Computed values

formula & symmetry & theory & electronic density of states near the Fermi level (within about 0.4 eV) [states/eV per atom] \\
\hline
cubic Li-Pt-Al compound LiPtAl2 & Fm-3m & optB88-vdW & 0.212 \\